| crystal | symmetry | system | theory | result |
|---|---|---|---|---|
| Ca₂Pd | I4/mcm, #140 | - | HSE06 | calculated E_gap 0.00 eV |
| MgHg₃Se₄ | Pm3̄m, #221 | - | r²SCAN | D(E) averaged from about 0.4 eV below to about 0.4 eV above E_F 0.334 states/eV per atom; highest Γ-point phonon frequency of the simulation cell 163.3 1/cm |
| ScAgCuGa | F4̄3m, #216 | - | r²SCAN | formation energy -0.31 eV/atom |
| SrLi₂GeS₂Se₂ | C2, #5 | (001) in-plane biaxial strain of +1% | PBEsol | total (electronic + ionic) dielectric constant 10.7 |
| ReNi₅ | Cmmm, #65 | - | HSE06 | D(E) averaged from about 0.2 eV below to about 0.2 eV above E_F 0.490 states/eV per atom |
| Y₂S₂Se | R3̄m, #166 | - | LDA (VWN) | calculated E_gap 2.22 eV |
| YNiZn₄ | R3m, #160 | - | r²SCAN | D(E) averaged from about 0.2 eV below to about 0.2 eV above E_F 0.513 states/eV per atom |
| K2AlTlI6 | R3 | - | HISS | calculated lowest direct band-gap energy E_dir 3.225 eV |
| LiScAuAl | F4̄3m, #216 | - | WC | reciprocal of the direction-averaged inverse hole effective mass 0.426 m_0 |
| YGaH₆ | R3̄m, #166 | (0001) in-plane biaxial strain of +1% | r²SCAN | lowest zone-center optical phonon frequency (negative if imaginary) -515.0 1/cm |
| Cu₂B₂STe₂Se | C2, #5 | - | PBEsol | polycrystalline longitudinal sound velocity 5.008 km s⁻¹; transverse sound velocity v_t of the polycrystalline aggregate 2.739 km s⁻¹; θ_D from elastic constants 347.5 K |
| ZrMoN₂ | Pmmn, #59 | keeping the ZrTiN₂ lattice | HISS+SOC | calculated E_gap 0.00 eV |